Calculations on an O vacancy near the interface of GeO2 on Ge(111) (3.6 Å into the amorphous GeO2 from interface 1, at a site bonded to 2 Ge) with HISS (remark: one site in one model; one charge is only metastable; the same calculation in HSE06 missed its lab check) yield a transition level above valence band of Ge (0/-1) of 1.96 eV, a transition level above valence band of Ge (0/-2) of 1.75 eV and a transition level above valence band of Ge (-1/-2) of 1.54 eV. With HISS, we obtain for interstitial H near the HfO2/Ge(001) interface (7.0 Å into Ge from interface 1, upper Ge(001)/HfO2 interface, 2 Ge bonds at q = +1, 1 Ge bonds at q = -1) (remark: one site in one model; the same calculation in HSE06 missed its lab check) a transition level above valence band of Ge (+1/-1) of 0.58 eV. With HISS, we obtain for interstitial H near the Al2O3/Ge(001) interface (interface 2, lower Ge (001) face/Al2O3, 6.8 Å on the Ge side, 2 Ge coordination for charge +1, 1 Ge coordination for charge -1) (remark: one site in one model; a metastable level in HSE06; not converged with the cell's size; the same calculation in HSE06 missed its lab check) a transition level above valence band of Ge (+1/0) of 0.63 eV and a transition level above valence band of Ge (0/-1) of 0.54 eV.